We ran DFT (PBEsol) on Na2ScInCl6 in R3 (+1.5% uniaxial strain along [1-100]) (remark: doubtful) and found that its m$_{h}$* (harmonic average over directions) is 7.833 m0. When N in C2/m is calculated with PBEsol+D3(BJ) (remark: doubtful), the m$_{h}$* (harmonic average over directions) is 4.832 m0.